We ran r²SCAN+SOC on neutral H in an interstitial position in AuPd [C2/m, monoclinic] (36-atom host supercell) (remark: doubtful: the average over energy may be far from the value at the Fermi level itself, and can even change the other way) and found that its density of states within about 0.4 eV of the Fermi energy is 0.724 states/eV per atom. When CoRh2Ti [C2/m, monoclinic] is calculated with r2SCAN, the density of states within about 0.4 eV of the Fermi energy is 0.690 states/eV per atom, the spin polarisation in the vicinity of the Fermi level is -34.08 % and the largest on-site spin moment is 2.102 μ_B.